Computed values

Task: estimate the r2SCAN+rVV10 result for PdTe (R-3m).
Answer: mean density of states in a window of roughly ±0.4 eV centred on E$_F$ 0.489 states/eV per atom

Q: What does PET-OMAD-S (machine-learned potential) give for Au$_8$GeSb$_4$SiSn$_2$ (C2/m) (remark: doubtful: it relaxed to a cell whose proportions differ from the given one's by over 8%)?
A: The V/N is 21.3 A^3/atom.